Computed values

TPSSh run on monoclinic ordered InSbSe0.5S0.5 (Pm) finished: calculated band gap E_g = 1.43 eV
HISS run on tetragonal Ba2InO3Cl(100) surface (P4/nmm), 4.2 Å film finished: calculated band gap E_g = 3.84 eV
r2SCAN+D3(BJ) run on orthorhombic TaPt2 (Pnma) finished: calculated band gap E_g = 0.00 eV
HSE06 run on monoclinic Zr8CN2(001) surface (C2/m), 14.6 Å film finished: calculated band gap E_g = 0.00 eV
HISS run on RbLi2YCl6 (R-3), (11-20) surface, 9.7 Å film finished: calculated band gap E_g = 6.60 eV
HSE06 run on monoclinic CaPb4Te2Se3 (Cm) finished: calculated band gap E_g = 1.40 eV
HSE06 run on monoclinic Sc6N5(110) surface (C2/m), 4.5 Å film finished: calculated band gap E_g = 0.00 eV
MS0 run on orthorhombic BaIr2Sn2(010) surface (Fddd), 11.5 Å film finished: calculated band gap E_g = 0.00 eV